Computed values

| Formula | System | Functional | Remark | Reactant Ead (negative for exothermic adsorption) [eV] |
|---|---|---|---|---|
| (101) surface of α-cristobalite SiO2 with 4.9 Q³ silanols per nm² | reaction O-H* + Sn(iPr)(NMe2)3 → O-Sn(iPr)(NMe2)2* + HNMe2 (first ligand exchange), A_cell = 1.63 nm² | HSE06-D3(BJ)//r²SCAN+rVV10 with a ωB97M-V cluster correction | not checked against measurements | -1.36 |